Computed values

TaAlO4 [I41md], W_Ta, defect formation energy minimized over growth conditions / r2SCAN with HSE06 band edges / formation energy with Fermi level in mid gap: -0.21 eV